Simulation summary

HSE06 run on ordered In0.4Ga0.6As (Imm2), +1% equibiaxial strain in (001) finished: calculated band gap = 0.72 eV; vs measured: In0.4Ga0.6As (alloy, F-43m): band gap = 0.9 eV (polycrystal, direct, n-type, extrapolated to 0 K, optical absorption)
HSE12s run on K2AlGaSe4 (P1) finished: calculated band gap = 3.59 eV
LDA run on CClN (Pmmn) finished: calculated band gap = 5.92 eV
PBEsol run on Y6Si2PTe3 (C2/m), +3% (001) biaxial strain, out-of-plane dimension fixed finished: calculated band gap = 0.00 eV